Computed values

transition-state theory on HSE06-D3(BJ)//r²SCAN+rVV10 predicts that tetrakis(ethylmethylamido)hafnium adsorbed on a full inhibitor layer of (dimethylamino)trimethylsilane (bound by SiMe3(NMe2) + H* → SiC3H9* + C2H7N; 2.8 per nm²), less one molecule per cell, on a-SiO2 (4.1 OH/nm²) (1.45 nm² cell) (remark: not checked against measurements; one patch of a glass that a learned potential made; the slab has a lower form; with estimated vibrations) has a log10 of the rate constant of molecular desorption in s⁻¹ (150 °C) of 10.8 and a log10 of the rate constant of molecular desorption in s⁻¹ (250 °C) of 12.6. transition-state theory on optB88-vdW//r²SCAN+rVV10 predicts that tricarbonyl(trimethylenemethane)ruthenium adsorbed on a full inhibitor layer of 3-hexyne (bound by hexyne → C6H9* + ½ H2; 3.2 per nm²) on bare Ru(0001) surface (1.57 nm² cell) (remark: not checked against measurements; with estimated vibrations) has a log10 of the rate constant of molecular desorption in s⁻¹ (150 °C) of 12.7. transition-state theory on ωB97M-V//r²SCAN+rVV10 predicts that H2 adsorbed on hydroxylated monoclinic ZrO2(-111), with 4.5 bridging OH per nm², carrying the product of O-H* + MoO2Cl2 → O-MoO2Cl* + HCl (1.33 nm² cell) (remark: not checked against measurements; the precursor's own reaction is doubtful) has a log10 of the rate constant of molecular desorption in s⁻¹ (150 °C) of 12.7, a log10 of the rate constant of molecular desorption in s⁻¹ (250 °C) of 12.9 and a log10 of the rate constant of molecular desorption in s⁻¹ (350 °C) of 13.1. transition-state theory on optB88-vdW//r²SCAN+rVV10 gives tricarbonyl(1,3-cyclohexadiene)ruthenium adsorbed on a full inhibitor layer of pyridine (bound by pyridine → C5H4N* + ½ H2; 4.5 per nm²), less one molecule per cell, on bare TiN(100) (1.78 nm² cell) (remark: not checked against measurements; with estimated vibrations) a log10 of the rate constant of molecular desorption in s⁻¹ (150 °C) of 11.3 and a log10 of the rate constant of molecular desorption in s⁻¹ (250 °C) of 12.6.